We ran r²SCAN+rVV10 on cubic iridium (111) deposited on cubic zirconium carbide (100) and found that its work of separation is 3.69 J m⁻², its shortest film–substrate distance is 2.10 Å and its contact potential is 1.48 eV.

When fcc platinum (110) deposited on trigonal lanthanum oxide (01-11) is calculated with r²SCAN+rVV10 (remark: this method failed a lab check: work of separation), the work of separation is 1.59 J m⁻².

We ran r²SCAN+rVV10 on hexagonal copper aluminum oxide (11-20) deposited on rhombohedral manganese titanate (01-12) and found that its work of separation is 1.78 J m⁻², its shortest film–substrate distance is 1.78 Å and its interface dipole is 0.0681 eV.

We ran r²SCAN+rVV10 on bcc potassium (110) deposited on orthorhombic platinum digermanide (110) and found that its work of separation is 1.03 J m⁻², its shortest film–substrate distance is 3.18 Å and its contact potential is -1.93 eV.